Task: estimate the PBEsol result for ordered Mg0.25Cd0.5Zn0.25Te (R3m, no. 160).
Answer: minimum optical phonon frequency ω_min at the Γ point (imaginary modes negative) 23.97 cm^-1

Task: estimate the PBEsol result for MgCd2Te3 (P-3m1).
Answer: minimum optical phonon frequency ω_min at the Γ point (imaginary modes negative) 15.50 cm^-1

Q: What does PBEsol give for Ir2CuAl (Fm-3m, no. 225)?
A: The minimum optical phonon frequency ω_min at the Γ point (imaginary modes negative) is 135.3 cm^-1.

Task: estimate the PBEsol result for Cu2MgSiS4 (Pc, no. 7).
Answer: minimum optical phonon frequency ω_min at the Γ point (imaginary modes negative) 67.23 cm^-1

Q: What does PET-OMat-S (machine-learned potential) give for Sc4RuAg3 (P4/mmm, no. 123)?
A: The minimum optical phonon frequency ω_min at the Γ point (imaginary modes negative) is 57.79 cm^-1.

Task: estimate the PBEsol result for TiRh3 (Pm-3m, no. 221).
Answer: minimum optical phonon frequency ω_min at the Γ point (imaginary modes negative) 171.6 cm^-1

Task: estimate the PET-OMat-S (machine-learned potential) result for La2PdNiSb2 (P-6m2, no. 187).
Answer: minimum optical phonon frequency ω_min at the Γ point (imaginary modes negative) -38.97 cm^-1

Task: estimate the r2SCAN result for BaZnO2 (Cmcm).
Answer: minimum optical phonon frequency ω_min at the Γ point (imaginary modes negative) 82.98 cm^-1, mean electronic dielectric constant ε_∞ 4.126 and long-wavelength index of refraction (isotropic average) 2.031